According to r2SCAN, an H atom (neighbours Ga at 1.75 Å (which has 4 O), Ga at 1.78 Å (4 O); nearest O at 2.38 and 2.69 Å) at an O vacancy holding one H (charge 0; as H on metal; the missing O was bonded to 3 Ga; nearest metals Ga at 1.9 Å, Ga at 2.0 Å, Ga at 3.0 Å, Ga at 3.0 Å and Ga at 3.0 Å) in amorphous Ga2O3 (remark: not checked against measurements; a learned potential made the glass; this form is never the stable one in HSE06) has an isotropic hyperfine constant A_iso of ¹H of 15.3 MHz, a weakest principal hyperfine coupling to the hydrogen-1 nucleus of 12.5 MHz, a ¹H HFCC (intermediate-magnitude principal component) of 13.0 MHz and a largest-magnitude principal value of the ¹H hyperfine tensor of 20.5 MHz.
According to rev-vdW-DF2, Co(CO)2* on Co/Si-terminated CoSi(100) precovered with 8.5 SiCl/nm² (periodic surface cell of 1.17 square nanometres) (remark: the layer rearranges into a higher form than its reference, and a lower one may exist; the search may have missed a lower arrangement of the layer) has a d(Co_ads–Si_surf), shortest of 2.24 Å, a minimum Co(ads)-Co(surf) bond distance of 2.58 Å, a d(C_ads–Co_surf), shortest of 1.86 Å, a maximum Co-C bond length within the adsorbate of 1.99 Å and a maximum C-O bond length within the adsorbate of 1.17 Å.
According to r2SCAN, a Zn atom (bonded to 4 O and 1 H; to 4 O without the defect; 1.73 Å from the defect) at interstitial H (charge -1; as H on metal; nearest metals Zn at 1.7 Å, Zn at 1.7 Å, Zn at 2.6 Å, In at 3.0 Å and Zn at 3.1 Å) in In-Zn-O in the amorphous phase (In:Zn at. ratio 1:3) (remark: not checked against measurements; a learned potential made the glass; usually not the lowest form at this charge; includes a lasting rearrangement of the glass; without the cell's charged background, about 0.2 eV higher per unit of positive charge; with the core hole its sign may differ) has a Zn 1s XPS binding energy shift (initial-state approximation) referenced to the mean of all Zn sites in the defect-free film of 0.30 eV and a change in the atom's initial-state Zn 1s binding energy on introducing the defect of 0.42 eV.
At the HSE06 ΔSCF on r2SCAN+rVV10 geometries level, a C atom (bonded to 3 H and Al; one of 3 alike) of intact adsorbed AlMe3 on α-cristobalite SiO2(101) with 2.4 OSiMe3 and 2.4 OH per nm² (coverage 0.61 per nm²) (remark: not checked against measurements; one of several forms of this termination) shows a C 1s binding energy shift relative to C bonded to 3 H and Al in gas-phase trimethylaluminum of -1.78 eV.
According to RPBE//rev-vdW-DF2, the reaction AlH(CH3)2* → Al(CH3)2* + H* on Al/Ir-terminated IrAl(110) (remark: this method puts whole depositions too far uphill; a bond is so stretched that an adsorbate may be little more than its pieces) has a reaction energy for separately adsorbed reactants and products of 0.06 eV.
At the ωB97M-V//r2SCAN+rVV10 level, the reaction [C2H3O2]* + Hf(NMe2)4 → NMe2* + [C2H3O2]Hf(NMe2)3* (Hf(NMe2)4 = tetrakis(dimethylamido)hafnium) at a full inhibitor layer of acetic acid (bound by AcOH + OH* → C2H3O2* + H2O; 5.4 per nm²), less one molecule per cell, on amorphous Al2O3 film surface with an areal OH density of 7.2/nm² (1.11 nm² periodic slab model) (remark: not checked against measurements; in the adsorbed product the ligand only bridges to the surface; one patch of a glass that a learned potential made; the reference layer relaxed to a lower form; the slab has a lower form) shows an energy change of reaction from isolated reactants to adsorbed products of -0.94 eV.
At the PBE0-D3(BJ) level, gaseous [Sr(NEtMe)2]2 shows a shortest Sr-N bond length (center to ligand) of 2.334 Å, a longest strontium-nitrogen distance from centre to ligand of 2.738 Å, an intrinsic atomic orbital charge on the central Sr of 1.80 e, a net atomic charge of the central strontium atom by Bader partitioning of 1.54 e and a separation of the two central atoms of 3.259 Å.
At the DD-RSH-CAM level, Si in an interstitial position (Si_{i}) in calcium fluoride (space group Fm-3m, No. 225) (remark: this charge state isn't settled) shows a nearest-neighbor Si-F distance (charge state +4) of 1.63 Å, a nearest-neighbor Si-F distance (charge state +2) of 1.77 Å, a nearest-neighbor Si-F distance (charge state 0) of 2.05 Å, a nearest-neighbor Si-F distance (charge state -1) of 1.79 Å, a nearest-neighbor Si-F distance (charge state -2) of 1.91 Å and a nearest-neighbor Si-Ca distance (charge state -3) of 2.64 Å.